Crystal & Case & Theory & Remark & Result \\
\hline
InGaZnO$_{4}$ (amorphous, low density, 5.53 g/cm³) & Ga atom (bonded to 5 O at 1.87 to 2.14 Å), undefected host, quenched structure no. 7 & DFT-r2SCAN & such values missed their lab check; a learned potential made the glass & ⁷¹Ga quadrupolar coupling constant C_Q -18.8 MHz; asymmetry parameter of the nuclear quadrupole interaction 0.40 \\
the gas-phase dissociative ionization e⁻ + CuCp(C2H4) → Cu(C2H4)⁺ + Cp + 2 e⁻ & - & B2GP-PLYP-D3(BJ)//ωB97X-D3(BJ) & not checked against measurements & minimum energy thermochemically required for the reaction at 0 K 9.90 eV \\
a shorted capacitor of wurtzite GaN (0001) between Mo-ended MoN(0001) electrodes & 8 cation planes thick, NiAs-type MoN strained to fit the film, single domain, planes counted from the interface that the polarization points away from & r2SCAN+rVV10 & not checked against measurements; an interface reacted & layer-projected DOS at the Fermi energy, cation layer 7 0.0064 per eV per cation; layer-projected DOS at the Fermi energy, cation layer 8 0.066 per eV per cation \\
a-SiOₓ with x = 1.5 and one extra Ga atom & q = +1, mean over supercells & DFT-r2SCAN & not checked against measurements; the glass is a bond-switching model & E$_{m}$ (10 Å, from lowest-energy site) 0.88 eV \\